Simulation summary

r2SCAN+rVV10 run on GdV2O4 [I41/amd] finished: elongation of the Wulff shape = 1.04, Wulff shape flatness = 1, average surface energy γ_avg of the Wulff particle = 1.72 J/m², formation energy E_f of 5 nm NPs = -2.823 eV/atom, sphericity (Wulff construction) = 0.957
r2SCAN run on LiPd [No. 187], (11-20) face finished: specific surface energy = 1.23 J/m²
r2SCAN+U run on Li12Fe4NbO3(HPO4)3(PO4)4(OH) [P1] finished: computed band gap with SOC = 3.15 eV
PBEsol run on Zr5RuSb2 [I4/mcm] finished: volume = 20.9 Å³/atom